DFT results

CF2 adsorbed on monolayer WS2 (freestanding), adsorbed without dissociation, 0.72/nm²; HSE06-D3//r²SCAN+rVV10 (remark: not checked against measurements); electronic adsorption energy ΔE_ads, exothermic negative -0.19 eV
gas-phase reaction e + BCl(OH) → B(OH) + Cl⁺ + 2e; CCSD(T)//ωB97X-D3(BJ) (remark: not checked against measurements); thermodynamic threshold (T = 0 K) 15.90 eV
Ca-substituted Ruddlesden-Popper Sr3Ti2O7 (2 Ca on Sr sites per 2 f.u.), lowest arrangement found, stress-free, space group Cc, the ideal Ruddlesden-Popper cell's axes a ≤ b, single domain at 0 K and fixed strain; DFT (LDA) (remark: the same calculation in r2SCAN+rVV10 missed its lab check; the cell is polar, so this may be a frozen ferroelectric's response); mean static relative permittivity 56.4; ε_a(0) 71.2; static relative permittivity along the b axis 71.2; static relative permittivity along the c axis 26.6
molybdenum (Mo), cadmium substitutional; RPBE (remark: the same calculation in PBEsol missed its lab check); V_rel 3.6 Å3; formation energy sensitivity to equibiaxial tensile strain in the (110) plane, ∂E_form/∂ε -62 meV/%; strain coefficient of the formation energy for uniaxial stress along [100], tension positive -28 meV/%
monoclinic (P21/c) HfO2 with Sr on 6.25% of the cation sites and compensating vacancies on 3.12% of the O sites, with the dopants filling adjacent cation planes in turn, normal to the polar phase's c axis, stress-free, Hf30Sr2O62 cell; r²SCAN+rVV10; mass density 9.759 g/cm3; effective polar optical phonon frequency 337 cm⁻¹
Al(C2H5)I2 adsorbed on Al-terminated Al3Ta(110); detailed balance with unit sticking on optB88-vdW//rev-vdW-DF2 (remark: the same calculation in rev-vdW-DF2 missed its lab check on binding energies); log10(k_des/s⁻¹) at 200 °C -4.9; log10(k_des/s⁻¹) at 300 °C -0.9; log10(k_des/s⁻¹) at 400 °C 1.9
amorphous InGaZnO4, In atom (bonded to 5 O; 3.20 Å from the defect) at an O vacancy holding two H (charge 0; as two H on metals; the missing O was bonded to 1 Ga and 3 Zn; nearest metals Zn at 1.7 Å, Zn at 1.9 Å, Zn at 2.5 Å, Ga at 3.1 Å and In at 3.4 Å); DFT (r2SCAN) (remark: such values missed their lab check, which had only other elements; a learned potential made the glass); ¹¹⁵In quadrupolar coupling constant C_Q -90 MHz; EFG asymmetry parameter η 0.87
SiH4 on an otherwise clean Cu(110) surface, adsorbed without dissociation, 0.93/nm²; vdW-DF2 (remark: the same calculation in r2SCAN+rVV10 missed its lab check; at best metastable, as a reacted form is lower in r2SCAN+rVV10); electronic adsorption energy ΔE_ads, exothermic negative -0.20 eV
brookite TiO2 with 1 Al for Ti and 1 Cl for O in 16 formula units, most stable configuration found, fully relaxed cell; DFT (LDA) (remark: the same calculation in r2SCAN+rVV10 missed its lab check; the rutile cell can't hold a distortion that may lower it; these methods wrongly put other TiO2 phases below rutile; the brookite cell's phonons weren't tested); energy with the rutile phase taken as zero -20.3 meV per formula unit
the gas-phase reaction SiHCl3 → SiCl2 + HCl; ωB97M(2)//PBE0-D3(BJ); reaction enthalpy at 298 K 227.3 kJ/mol
amorphous oxide with a metal composition of In:Ga:Zn = 4:2:3, O atom (bonded to 3 In; 2.97 Å from the defect) at interstitial H (charge -1; as H on metal; nearest metals In at 1.8 Å, Ga at 2.3 Å, Ga at 2.7 Å, Zn at 2.8 Å and Zn at 3.0 Å); HSE06 on r²SCAN geometries (remark: such values missed their lab check; a learned potential made the glass; usually not the lowest form at this charge); ¹⁷O quadrupole coupling constant (C_Q) 5.68 MHz
polar orthorhombic (Pca21) ZrO2 with Y on 12.5% of the cation sites and Mo on 6.25% of the cation sites, stress-free, single Zr26Y4Mo2O64 special quasirandom structure, collective polarization reversal through the nonpolar tetragonal intermediate; DFT (LDA) (remark: not checked against measurements; probably an upper bound); barrier height for polarization switching 18.6 meV per formula unit
a-Al2O3 with a surface OH coverage of 7.2 per nm², reaction O-[C3H9Si]* + MoO2Cl2 → O-MoO2Cl* + [C3H9Si]Cl at a full inhibitor layer of hexamethyldisilazane (bound by SiMe3(NHSiMe3) + H* → SiC3H9* + SiC3H11N; 2.7 per nm²), less one molecule per cell,, 1.11 nm² supercell; r²SCAN+rVV10 (remark: not checked against measurements; one patch of a glass that a learned potential made; the slab has a lower form); saddle-point energy relative to the isolated reactants 0.14 eV; ΔE‡ (from the adsorbed state) 1.39 eV; final-state energy with products adsorbed, relative to reactants at infinite separation -0.77 eV; overall reaction energy, separated reactants to separated products -0.31 eV
amorphous oxide with a metal composition of In:Ga:Zn = 10:1:1, O atom (bonded to 3 In; to 4 In without the defect; 3.95 Å from the defect) at interstitial H (charge +1; as a hydroxyl; nearest metals In at 2.6 Å, In at 2.6 Å, In at 3.0 Å, In at 3.1 Å and In at 3.2 Å); DFT (r2SCAN) (remark: not checked against measurements; a learned potential made the glass; includes a lasting rearrangement of the glass; without the cell's charged background, about 0.2 eV higher per unit of positive charge; with the core hole its sign may differ); initial-state O 1s core-level binding energy shift relative to the O average in the defect-free film -0.10 eV; initial-state contribution to the O 1s binding energy shift, referenced to the same atom with no defect present -0.12 eV
ferroelectric orthorhombic hafnium(IV) oxide, hydrogen replacing oxygen, Wyckoff 4a site with 4 Hf + 3 O neighbours, mean distance 2.33 Å, chemical potentials set to the elemental phases; rev-vdW-DF2 with HSE06 band edges (remark: not checked against measurements); formation energy ΔE_f with the Fermi level at the center of the bandgap 4.43 eV; thermodynamically stable charge state at E_F = E_VBM + E_g/2 1 e
an extra Cu atom in amorphous GeO2, charge +1, mean over cells; PBEsol on r²SCAN geometries (remark: not checked against measurements; a learned potential made the glass); diffusion barrier for 10 Å of travel starting at the global-minimum site 0.75 eV
A-type lanthanum sesquioxide, H_i diffusion, path: the lowest for long-range travel within one plane, charge +1; hybrid DFT (HSE06) (remark: a rival form or path lies close; not checked against measurements); migration volume ΔV_m = ∂E_m/∂P -1.1 Å3; rate of change of the diffusion barrier with equibiaxial tensile strain in the (001) plane 125 meV/%; lower limit over orientations of the slope of hopping barrier versus tensile strain, uniaxial loading along [100] 11 meV/%; highest change in migration barrier per unit tensile strain over all orientations, uniaxial stress along [100] 42 meV/%
Zn-Zr co-doped wurtzite GaN with 16.7% Zn and 16.7% Zr on the cation sites, (0001) film, biaxial strain ε = 0%, one quasi-random cation arrangement in a Ga32Zn8Zr8N48 cell; DFT (r2SCAN) (remark: the same calculation in r2SCAN+rVV10 missed its lab check); ε_∞ perpendicular to c 6.08; high-frequency dielectric constant parallel to the c axis 6.24
germanium (Ge) (space group Fd-3m), ordered Si-for-Ge substitution (1 per 8 Ge sites), charge-neutral Ge7Si cell with P-43m symmetry, under [111] uniaxial tensile stress, remaining stresses zero; DFT (r2SCAN) (remark: not checked against measurements; earlier instabilities weren't tested); ideal tensile strength σ_ideal at the first Cauchy stress maximum 15.4 GPa; nominal tensile strain at the stress maximum 17.5 %; solute-induced relative change in the host's ideal strength in tension 5.5 %
2H-MoSe2 (P63/mmc) with As on 1% of the Se sites (3.2×10²⁰ cm⁻³), bulk layered crystal, periodic array of neutral dopants, at the undoped r2SCAN+rVV10 lattice, no spin-orbit coupling; r²SCAN on r²SCAN+rVV10 geometries (remark: not checked against measurements); depth of E_F below the valence-band edge for rigid undoped-host bands with the same hole count 0.180 eV; density of states at the Fermi energy for a rigid-band model of the pristine host with equal hole density 2.7e+21 per eV per cm³
Ga2O3 with an amorphous structure, O atom (bonded to 3 Ga at 1.83 to 1.91 Å), sample 4, generated by quenching, no defect introduced; r²SCAN with semicore states (remark: such values missed their lab check; a learned potential made the glass); ¹⁷O quadrupole coupling constant (C_Q) 5.26 MHz
the gas-phase dissociation Co(NMe2)2 → Co(NMe2) + NMe2; B2GP-PLYP-D3(BJ)//ωB97X-D3(BJ) (remark: not checked against measurements; a ground state's spin is unsure); energy required to break the bond at T = 0 K 3.18 eV
PH2* → PH* + H* on the Al-terminated RuAl(100) surface; rev-vdW-DF2 (remark: not checked against measurements); reaction energy for separately adsorbed reactants and products 0.01 eV
O dangling bond (backed by one Si) near the interface of SiO2 on Si0.75Ge0.25(001) strained to Si, 5.4 angstroms inside the SiO2 (amorphous) from interface 1; hybrid DFT (HSE06) (remark: one site in one model; a charge may be bound only by the small cell; has a partly filled orbital; this method missed its lab check); isotropic O-17 hyperfine coupling constant of the atom with the largest spin density, charge state 0 -22.2 MHz
amorphous oxide with a metal composition of In:Ga:Zn = 3:1:1, O atom (bonded to 3 In and 1 Ga; 2.86 Å from the defect) at an O vacancy holding one H (charge +1; as H on metal; the missing O was bonded to 3 In; nearest metals In at 2.1 Å, In at 2.1 Å, In at 2.1 Å, Ga at 3.5 Å and In at 3.8 Å); LAK on r²SCAN geometries (remark: such values missed their lab check; a learned potential made the glass); ¹⁷O quadrupole coupling constant (C_Q) -2.88 MHz
amorphous oxide with a metal composition of In:Ga:Zn = 1:4:1, Zn atom (neighbours O at 1.94, 1.95, 2.26 and 2.36 Å; H at 1.58 Å; nearest metal Ga at 2.92 Å; 1.58 Å from the defect) at interstitial H (charge -1; as H on metal; nearest metals Zn at 1.6 Å, Ga at 1.8 Å, Ga at 2.7 Å, Ga at 3.4 Å and Ga at 3.4 Å); LAK ΔSCF on r²SCAN geometries (remark: not checked against measurements; a learned potential made the glass; usually not the lowest form at this charge; without the cell's charged background, about 0.2 eV higher per unit of positive charge); Zn 2p core-level shift (CLS) from the mean Zn binding energy in the pristine film -0.12 eV
H2O adsorbed on the clean TiN(100) surface, adsorbed without dissociation, 0.86/nm²; r²SCAN+rVV10 (remark: this method missed its lab check); electronic adsorption energy ΔE_ads, exothermic negative -0.72 eV
clean W(110) vs. a-Si3N4, σ(NH2) = 4.3 nm⁻², σ(NH) = 4.3 nm⁻², initial uptake of tetrakis(dimethylamido)molybdenum after the inhibitor acetylacetone (enol) (100 Pa; a layer with a one-molecule gap in each cell wherever it stays), precursor supplied at 10 Pa; transition-state theory on rev-vdW-DF2//r²SCAN+rVV10 (no better than guessing on published processes) (remark: this method missed its lab check on sticking probabilities; first steps on ideal surfaces, not a film's selectivity; one patch of a glass that a learned potential made; the reference surface relaxed to a lower form; the slab has a lower form; this approach missed its lab check on selectivity; uptake on W(110) may be too high); decadic logarithm of the uptake rate ratio r(W(110))/r(Si3N4) at 150 °C 1.4; decadic logarithm of the uptake rate ratio r(W(110))/r(Si3N4) at 250 °C 0.5; decadic logarithm of the uptake rate ratio r(W(110))/r(Si3N4) at 350 °C -0.1
Pt(111) + 1.2 O/nm² (adsorbed on the bare surface), removal of one surface atom as Pt(g), 0.80 nm² surface cell; rev-vdW-DF2//r²SCAN+rVV10 (remark: not checked against measurements; an upper bound; r2SCAN+rVV10's magnetism here may be an artefact); energy of removal at the most favourable site found, using surface ligands where any are needed 6.87 eV
the gas-phase reaction MoO2F → MoOF + O; a collision-limit estimate on CCSD(T)//PBE0-D3(BJ) with Lindemann falloff (remark: not checked against measurements); common logarithm of an upper bound to k in s⁻¹ at 300 °C, N2 bath gas at 100 Pa -41.0
capture of a free electron by vapor-phase ZnCl(OAc) with dissociation to ZnCl⁻ + OAc; r²SCAN-D4//ωB97X-D3(BJ) (remark: not checked against measurements); thermodynamic threshold (T = 0 K) 1.97 eV
dissociation of adsorbed AlFI into adsorbed AlF and I on the Al/Ir-terminated IrAl(110) surface; rev-vdW-DF2 (remark: DFT didn't follow the whole path); transition-state Al–I bond length for the bond being broken 2.88 Å; TS imaginary mode frequency with a frozen slab (absolute value) 23 cm⁻¹; q_Bader(ads) at the TS 0.78 e; change in forward activation energy on including zero-point energy 0.00 eV